We ran ωB97M-V//ωB97X-D3(BJ) on gaseous PPhCl2 (name: dichloro(phenyl)phosphine) and found that its P 3p contribution to the orbital from which the electron is removed in vertical ionisation is 38 %, its Cl 3p contribution to the orbital from which the electron is removed in vertical ionisation is 35 %, its P 3s contribution to the orbital from which the electron is removed in vertical ionisation is 14 %, its C 2p contribution to the orbital from which the electron is removed in vertical ionisation is 10 % and its RMS radius of the orbital vacated by vertical ionization is 1.9 angstrom.
When the reaction O-H* + RuCpEt(CO)2 → O-Ru(C5H5)(CO)2* + C2H6 (RuCpEt(CO)2 = dicarbonyl(cyclopentadienyl)(ethyl)ruthenium) at a full inhibitor layer of (dimethylamino)trimethylsilane (bound by SiMe3(NMe2) + H* → SiC3H9* + C2H7N; 2.8 per nm²), less one molecule per cell, on a-SiO<sub>2</sub> with an OH site density of 4.1 sites/nm² (at a gas pressure of 10 Pa, in a 1.45 nm² simulation cell) is calculated with transition-state theory on HSE06-D3(BJ)//r2SCAN+rVV10 (remark: not checked against measurements; a spectator ligand has slipped on or left its metal; one patch of a glass that a learned potential made; the slab has a lower form; with estimated vibrations), the log10 of the forward rate constant from the adsorbed state (s⁻¹) at 250 °C is -13.9.
We ran PBEsol (partly with r2SCAN force constants) + T-matrix and Boltzmann transport on F on As's site in cubic BAs (F-43m) (charge -1, 1 unpaired electron, F relaxed off the site, no free-carrier scattering) (remark: the same calculation in r2SCAN missed its lab check on dopants that give free carriers; leaves out scattering by the defect's spin or reorientation; rough, as it's largely extrapolated to long waves) and found that its κ<sub>ph</sub> (T = 300 K, n<sub>def</sub> = 1 × 10²¹ cm⁻³) is 30.3 W/m-K.
We ran HSE06 on r2SCAN geometries on a Ga atom (bonded to 5 O; 3.64 Å from the defect) at interstitial H (charge +1; as a hydroxyl; nearest metals Ga at 2.3 Å, Ga at 2.5 Å, In at 3.2 Å, Ga at 3.4 Å and In at 3.5 Å) in a-InGaZnO<sub>4</sub> cooled at a rate of 270 × 10¹² K/s (remark: such values missed their lab check; a learned potential made the glass; includes a lasting rearrangement of the glass) and found that its NQCC C_Q for Ga-71 is 9.7 MHz.
We ran ωB97M(2)//ωB97M-V on the gas-phase reaction SiCl3OH → SiCl2O + HCl (remark: the same calculation in ωB97M-V missed its lab check on main-group barriers; the saddle lies below the separated products) and found that its ΔH‡_298 (single step) is 248.7 kJ/mol.
When C on Al's site next to interstitial O in alpha-Al2O3 (R-3c) (charge -3, C1 symmetry, local vibrational mode: the 2nd highest of 3, mainly a stretch of O-C) is calculated with DFT (r2SCAN), the kinetic energy distribution (KED) fraction for the C atom in the defect is 0.63, the modal KE fraction (O neighbour, 1.27 Å from defect C) is 0.32, the kinetic energy distribution (KED) fraction for the O atom in the defect is 0.02 and the polar angle θ of the displacement relative to c (defect C) is 18 deg.
When the bimolecular oxidative-addition reaction between Mo(CO)5(g) and SiH4(g) producing MoH(SiH3)(CO)5(g) is calculated with PW6B95-D3(BJ)//ωB97X-D3(BJ) (remark: the same calculation in ωB97M-V missed its lab check on activation energies; a far lower saddle may exist), the relative enthalpy ΔH of the singlet TS in step 2 of 2 at 298 K (separated reactants as zero) is 35.8 kJ/mol.
We ran harmonic transition-state theory on rev-vdW-DF2 on Si<sub>3</sub>H<sub>8</sub>* → SiH<sub>3</sub>SiHSiH<sub>3</sub>* + H* on Ru/Si-terminated RuSi(110) with the CsCl structure (remark: this method missed its lab check on barriers; the surface itself rearranges; it probably has a faster way to split) and found that its log10 of the reactive uptake coefficient per gas-surface collision at T = 300 °C is 0.0.
We ran harmonic transition-state theory on rev-vdW-DF2 on the reaction Rh(EtCp)(CO)2* → Rh(EtCp)(CO)* + CO* on Rh(111) (remark: this method missed its lab check on barriers; it probably has a faster way to split) and found that its lg(k<sub>fwd</sub>/s⁻¹) at 200 °C is 12.6, its lg(k<sub>fwd</sub>/s⁻¹) at 300 °C is 12.6, its lg(k<sub>fwd</sub>/s⁻¹) at 400 °C is 12.7, its log10 k<sub>b</sub> (s⁻¹ per site, unit coverages) at 300 °C is 7.4 and its log10 of the reactive uptake coefficient per gas-surface collision at T = 300 °C is 0.0.
When O<sub>2</sub> at the Se site of a free-standing CdI2-type (1T) HfSe<sub>2</sub> monolayer is calculated with hybrid DFT (HSE06) (remark: a shallow level, mostly set by the cell's size; depends on the cell's size; one charge is never the lowest in HSE06 (negative U); such values missed their lab check), the (-1/-2) double acceptor level above the valence band is 0.51 eV, the (-1/-2) double acceptor level below the conduction band is 0.85 eV and the ε(-1/-2) − E<sub>vac</sub> is -5.63 eV.
We ran DFT (r2SCAN) on scandium at an interstitial site in diamond cubic elemental silicon (Fd-3m, No. 227) (overall spin moment 1 μB when the defect charge is +2, 2 μB when it is +1) (remark: the spin is unsure; such barriers missed their lab check, and real ones can be far lower) and found that its E<sub>b</sub> (Marcus), electron capture, q = +2 is 1.03 eV and its hole capture barrier from Marcus theory (initial charge state +1) is 0.22 eV.
When wurtzite GaN alloyed with Sc at 50% of the cation sites ((0001) film, 0% biaxial strain, one Ga<sub>24</sub>Sc<sub>24</sub>N<sub>48</sub> SQS, single-domain) is calculated with r2SCAN+rVV10 (remark: not checked against measurements), the piezoelectric constant e<sub>33</sub> is 2.75 C m⁻², the piezoelectric constant e<sub>31</sub> is -0.62 C m⁻², the piezoelectric constant e<sub>15</sub> is -0.19 C m⁻² and the effective thin-film piezoelectric coefficient e<sub>31</sub>,f is -3.03 C m⁻².